Sr2As6O11 (space group P1) by HSE06 → theoretical band gap 4.26 eV
orthorhombic In2RuY3 (space group Cmmm) by r²SCAN → reflectance (450 nm) 52 %, reflectance (550 nm) 49 %, reflectance (633 nm) 50 %, reflectance (650 nm) 50 %